crystal & symmetry & case & functional & result \\
\hline
rhombohedral LaScSe2 & R-3m, #166 & (11-20)-oriented surface, 15.9 Å film & HSE12s & calculated VBM–CBM gap 0.00 eV \\
hexagonal TiCoSi & P-62m, #189 & - & HSE12s & DOS within ~0.4 eV of EF 0.317 states/eV per atom \\